Computed values

| Formula | Symmetry | Case | Method | Remark | Result |
|---|---|---|---|---|---|
| am-HfO₂ with a surface OH concentration of 6.7 per nm² | - | F atom (bonded to W; accepting an H bond from O; one of 4 alike) of intact adsorbed WF6, adsorbed at a surface density of 0.84 × 10¹⁴ per cm² | r2SCAN on r2SCAN+rVV10 geometries | one small patch, and a learned potential made the glass; partly dissociated, with a bond stretched by over 18%; a bond of the surface opens | Bader atomic charge q(F) in the electronic ground state -0.67 e; final-state partial charge on F from Bader analysis, including the charge of the core hole 0.02 e; number of electrons gained by the adsorbate on core-hole formation from Bader analysis, which overestimates the charge transfer 0.26; max–min spread in initial-state F 1s chemical shifts among like atoms 0.30 eV |
| alpha-quartz SiO2 | P3221 | F on O's site next to Zr on Si's site, charge -1, atom: F with 1 Zr at 1.99 Å and 1 O at 2.54 Å, part of the defect | r²SCAN | - | ground-state q_Bader(F) -0.77 e |
| hydroxylated α-Al₂O₃(0001) slab carrying 15.3 bridging OH groups per square nanometer of surface | - | F atom (in a molecule with no bond to the surface; bonded to C; one of 6 alike) of intact adsorbed hexafluoroacetylacetone (enol), adsorbed at a surface density of 0.73 × 10¹⁴ per cm² | r2SCAN on r2SCAN+rVV10 geometries | at best metastable, as a reacted form is lower; less sure, as electrons probably drifted into a level that the hole pulls down | final-state partial charge on F from Bader analysis, including the charge of the core hole 0.08 e; number of electrons gained by the adsorbate on core-hole formation from Bader analysis, which overestimates the charge transfer 0.11 |
| Si(111) surface with each topmost Si atom capped by one CH₃ | - | F atom (bonded to Si of the surface) of reacted BF3 (split into CH3BF2 (with CH3 from the slab, with no bond to the surface) and F (on Si)), adsorbed at a surface density of 0.87 × 10¹⁴ per cm² | r2SCAN on r2SCAN+rVV10 geometries | other products may be lower | Bader atomic charge q(F) in the electronic ground state -0.88 e; final-state partial charge on F from Bader analysis, including the charge of the core hole -0.08 e; number of electrons gained by the adsorbate on core-hole formation from Bader analysis, which overestimates the charge transfer 0.22 |